{"compound": "HfPtSSe3", "space_group": "Cm", "system": "sheet, 2 layers", "method": "r2SCAN", "remark": "doubtful", "ionization potential [eV]": 5.62}
{"compound": "Al2SeS", "system": "2D sheet", "method": "HSE06@PBE", "remark": "doubtful", "ionization potential [eV]": 6.59}
{"compound": "GaAlN2", "space_group": "P3m1", "system": "(11-20) surface, 6.3 Å film", "method": "PBE+D3(BJ)", "ionization potential [eV]": 5.89}
{"compound": "MgHgBr4", "system": "sheet", "method": "PBEsol+D3(BJ)", "ionization potential [eV]": 6.90}
{"compound": "GaAlScN3(010)", "space_group": "C2/c, #15", "system": "4.6 Å film", "method": "PBE", "ionization potential [eV]": 4.06}
{"compound": "Bi3SbTe6", "space_group": "Cm, #8", "system": "2D sheet, 2 layers", "method": "rev-vdW-DF2", "remark": "doubtful", "ionization potential [eV]": 5.12}
{"compound": "wurtzite AlN", "space_group": "P63mc", "system": "(10-10) surface, 10.8 Å film", "expt.": "AlN (P63mc): ionisation energy = 9.5 eV (air-exposed epitaxial film, unchanged after sputter and anneal, synchrotron ARUPS)", "method": "LDA", "ionization potential [eV]": 5.87}
{"compound": "lithium chloride(11-20)", "space_group": "P6_3mc, #186", "system": "11.8 Å film", "method": "HSE06+D3(BJ)", "ionization potential [eV]": 8.60}